DFT (r2SCAN) gives a Ga₃LaSrO₇(111) slab [Cmm2] a surface formation energy of 1.18 J m-2.

DFT (r2SCAN) gives an AgInSe₂O₈(101̄) slab [C2/m] a surface formation energy of 0.37 J m-2.

r²SCAN+U gives a MoTaCa₂O₆(112̄) slab [P2₁/c] a surface formation energy of 1.54 J m-2.

r²SCAN+rVV10 predicts that the (10-17) surface of NaBiS2 [R-3m] has a surface formation energy of 0.50 J m-2.

DFT (r2SCAN) predicts that a GeSeS(001) slab [P2₁/c] has a surface formation energy of 0.02 J m-2.

DFT (r2SCAN) gives a PdNi₃(111) slab [I4/mmm] a surface formation energy of 2.01 J m-2.

DFT (PBEsol) gives a MoW(010) slab [Cmmm] a surface formation energy of 3.34 J m-2.

DFT (r2SCAN) gives the (11-1) surface of Ti8O9 [C2/m] a surface formation energy of 1.38 J m-2.

r²SCAN+rVV10 gives a XeF₇I(101) slab [I4/m] a surface formation energy of 0.20 J m-2.

DFT (r2SCAN) gives a Ni₆Lu₃Si₂(211) slab [Im3̄m] (treated as non-magnetic) a surface formation energy of 2.10 J m-2.

DFT (r2SCAN) predicts that a Sr₃B₂S₆(112) slab [C2/c] has a surface formation energy of 0.41 J m-2.

r²SCAN+rVV10 predicts that a MnTl₂Cl₄(112) slab [I4/mmm] has a surface formation energy of 0.32 J m-2.